Calculated properties

r2SCAN+rVV10 predicts that the band of the Mo-Cl stretch of Cl bonded to Mo (one mode per cell) at the reacting site after the step O-MoCl4* + AlMe3 → O-MoMeCl3* + AlMe2Cl (earlier: MoCl5 binds at O-H and loses Cl as HCl) on (101)-oriented alpha-cristobalite SiO₂ with 4.9 Q3 Si-OH surface sites per nm² (simulation cell of 1.6 nm²) (remark: the product may have lower forms) has a mean length of the stretching bonds of 2.270 Å and a Cartesian force constant between the bond's two atoms (along the bond) of 13.0 eV/Å².
GGA-PBEsol predicts that the band of the C-H stretch of CH2 bonded to C and two Rh (mixed with the C-H stretch of CH3 bonded to C; the higher in wavenumber of 2 such; one mode per cell) at the reacting site before the step Et* + H* → C2H6 (earlier: C2H6 dissociates at a bond to H) on bare Rh(111) (1.0 nm² cell) has a mean length of the stretching bonds of 1.109 Å.